Task: estimate the r2SCAN result for bcc Mo(211) under a thin melt-quenched Ru layer (layer of 33 atoms per nm², mean of 2 samples, 146 Å² surface cell) (remark: a learned potential made the layer; the samples are probably one ordered structure).
Answer: average interfacial Mo-Ru bond length (added atoms to substrate) 2.82 Å